Simulation summary

Q: What does DFT-r2SCAN give for GeMgP4Si2 (I-4, no. 82) (remark: doubtful: it includes the strain energy of another functional's geometry)?
A: The formation enthalpy is -0.18 eV atom⁻¹.

Q: What does MACE-MPA-0 (machine-learned potential) give for Co3Fe3Ni4 (P4mm, no. 99)?
A: The formation enthalpy is -0.02 eV atom⁻¹.

Q: What does PBE+D3(BJ) give for S4SnTi (P-3m1, no. 164) (biaxially strained by +0.8% in the (0001) plane)?
A: The frequency of the lowest Γ-point optical mode (negative values denote imaginary frequencies) is 33.08 cm^-1.

Task: estimate the PET-OMat-S (machine-learned potential) result for Hg2Re2O7 (Fd-3m).
Answer: polycrystalline longitudinal elastic wave velocity vl 5.280 km/s, polycrystalline transverse sound velocity 2.862 km/s and ΘD (elastic) 403.2 K

Task: estimate the DFT-PBE result for a sheet of Ga3Se2S (-1.5% biaxial strain in its plane).
Answer: ionisation energy 6.01 eV

Q: What does DFT-PBE give for α-Ti (P63/mmc)?
A: The density of states within about 0.2 eV of the Fermi energy is 1.079 states/eV per atom.

Task: estimate the DFT-PBE result for NaLaHfPbO6 (F-43m).
Answer: formation enthalpy -2.30 eV atom⁻¹

Q: What does DFT (LDA) give for B2Fe3Ni (Cmcm, no. 63) (biaxially strained by +1% in the (001) plane)?
A: The density of states within about 0.4 eV of the Fermi energy is 0.711 states/eV per atom, the spin polarisation near the Fermi level is -23.35 % and the maximum atom-resolved spin moment is 2.232 Bohr magnetons.